DFT results

| Compound | System | Functional | Remark | Zn 2p XPS binding energy shift vs. the mean over Zn atoms in the defect-free film [eV] |
|---|---|---|---|---|
| amorphous ternary oxide containing gallium and zinc in a mole ratio of 1 to 5 | Zn atom (neighbours O at 1.91, 1.98, 2.01 and 2.10 Å; nearest metal Zn at 2.71 Å; 2.88 Å from the defect) at interstitial H (charge +1; as a hydroxyl; nearest metals Zn at 2.4 Å, Zn at 2.5 Å, Zn at 2.5 Å, Zn at 2.6 Å and Zn at 2.8 Å) | r2SCAN ΔSCF | not checked against measurements; a learned potential made the glass; includes a lasting rearrangement of the glass; without the cell's charged background, about 0.2 eV higher per unit of positive charge | 0.16 |
| In-Ga-Zn oxide (amorphous, 1:3:6 metal atomic ratio) | Zn atom (neighbours O at 1.89, 1.96, 1.97 and 2.10 Å; nearest metal Zn at 2.88 Å), defect-free, quenched sample 8 | HSE06 ΔSCF on r2SCAN geometries | not checked against measurements; a learned potential made the glass | -0.53 |
| amorphous ternary oxide containing indium and zinc in a mole ratio of 1 to 2 | Zn atom (neighbours O at 1.99, 2.00, 2.04, 2.10 and 2.29 Å; nearest metal Zn at 2.57 Å), defect-free, quenched sample 6 | r2SCAN ΔSCF | not checked against measurements; a learned potential made the glass | -0.01 |
| amorphous Ga-Zn oxide (Ga:Zn = 1:1) | Zn atom (neighbours O at 1.84, 1.86 and 2.05 Å; nearest metal Zn at 2.67 Å; 2.53 Å from the defect) at an O vacancy (charge +2; the missing O was bonded to 2 Ga and 1 Zn; nearest metals Ga at 2.0 Å, Ga at 2.1 Å, Zn at 2.5 Å, Ga at 3.3 Å and Ga at 3.4 Å) | r2SCAN ΔSCF | not checked against measurements; a learned potential made the glass; without the cell's charged background, about 0.2 eV higher per unit of positive charge | 0.99 |